First-principles data

| formula | symmetry | theory | result |
|---|---|---|---|
| BiLa6P2Te3 | C2/m | r2SCAN+rVV10 | 450 nm reflectance 32 %; 550 nm reflectance 28 %; 633 nm reflectance 24 %; 650 nm reflectance 24 % |
| sodium chromium zirconium fluoride NaCrZr2F11 | C2/m | HSE06 | calculated E_gap 3.36 eV |